Calculated properties

[DFT-r2SCAN] Au₂Mg₈Ru [Immm]: interband imaginary permittivity ε″ at 3 eV = 11, interband imaginary permittivity ε″ at 5 eV = 3.8